Computed values

Task: estimate the PET-MAD-S 1.6+D3(BJ) (machine-learned potential) result for KAgAl2F8 (space group Cmmm).
Answer: atomic volume 12 Å3/atom

Task: estimate the HSE06 result for a sheet of Ga2SeTe2 (remark: doubtful: this k-mesh is coarse for a metal).
Answer: WF 5.2 eV

Q: What does PBEsol give for zincblende InP?
A: The total energy per atom referenced to the wurtzite (B4) structure is -5.17 meV/atom.

Q: What does PBE give for Bi3Tl2LiSe6 (space group C2/m)?
A: The E_form is -0.5 eV/atom.

Task: estimate the PBE+D3(BJ) result for AlGa3Sb4 (space group P3m1) ([1-100], [11-20] shear strain component = +0.75%).
Answer: elastic strain energy 0.162 meV/atom and shear stress component 0.228 GPa

Task: estimate the WC result for NbVLi2O6 (space group R-3).
Answer: atomic volume 10 Å3/atom

Q: What does RPBE give for a freestanding sheet of SnHfS2Te2 (uniaxially strained in-plane by +1.5%, normal to a shortest lattice vector)?
A: The calculated E_gap is 0.0 eV.

Task: estimate the PBE result for AlCdNi6C2 (space group P4/mmm).
Answer: atomic volume 11 Å3/atom

Q: What does r2SCAN+D3(BJ) give for Al3B3N4As2 (space group P3m1)?
A: The atomic volume is 13 Å3/atom.

Q: What does r2SCAN give for B2 ZrCu (remark: doubtful)?
A: The max. atomic spin moment m_s is 0.418 μ_B.

Task: estimate the PBE result for Nb3Ta2P5 (space group P-6m2).
Answer: atomic volume 16 Å3/atom

Q: What does PBE give for Ge2SbAuTe5 (space group P3m1) (-1% biaxial strain in the (0001) plane)?
A: The atomic volume is 28 Å3/atom.